First-principles data

At the optB86b-vdW level, Ga5As4Sb (I-4m2) (remark: doubtful: it includes the strain energy of another functional's geometry) shows a heat of formation of -0.25 eV per atom.
According to DFT-PBEsol, Cs2VF4 (I4/mmm) has a cell volume per atom of 18.5 A^3/atom.
According to DFT (LDA), the V-W-Rh-Pt compound VWRhPt (Pmmm) has a density of states N(E) averaged over approximately E<sub>F</sub> ± 0.2 eV of 0.568 states/eV per atom and a mean magnitude of the group velocity on the Fermi surface of 5.678 10⁵ m/s.
At the hybrid DFT (HSE06) level, the rubidium bismuth oxide RbBiO<sub>2</sub> (C2/c) shows a calculated minimum vertical band gap of 3.018 eV.